First-principles data

## Dy₃EuGe₄Pd₄ (Pmmn, orthorhombic)
PBE+U results
formation energy per atom: -0.93 eV per atom